amorphous InGaZnO4 quenched at 270 K/ps, O atom (of a hydroxyl; neighbours Zn at 2.04 Å (which has 6 O), Zn at 2.06 Å (4 O), In at 2.24 Å (6 O); H at 0.975 Å; 0.98 Å from the defect) at interstitial H (charge +1; as a hydroxyl; nearest metals Zn at 2.4 Å, Zn at 2.5 Å, Ga at 2.6 Å, In at 2.8 Å and Zn at 2.8 Å), broadening of 1 eV, energy axis shifted so the ZnO peak matches experiment | r2SCAN with half a core hole (remark: such values missed their lab check; a learned potential made the glass; includes a lasting rearrangement of the glass) | oxygen K-edge XAS onset (0.25 Mb cross-section threshold): 534.14 eV | intensity-weighted mean energy of the O K-edge absorption (528–548 eV): 540.06 eV | O K-edge XAS peak position (1st of 3 peaks): 538.1 eV | O K-edge absorption peak energy (2nd of 3 peaks): 539.6 eV | oxygen K-edge NEXAFS peak position (3rd peak out of 3): 543.0 eV